amorphous HfO2 film surface with an areal OH density of 6.7/nm², (cyclopentadienyl)tris(dimethylamido)zirconium adsorbed on a full inhibitor layer of (dimethylamino)trimethylsilane (bound by SiMe3(NMe2) + H* → SiC3H9* + C2H7N; 2.5 per nm²), less one molecule per cell,, slab cell with a surface area of 1.19 nm²
functional: r²SCAN+rVV10
remark: not checked against measurements; one patch of a glass that a learned potential made
energy of molecular adsorption, with negative values meaning bound: -1.14 eV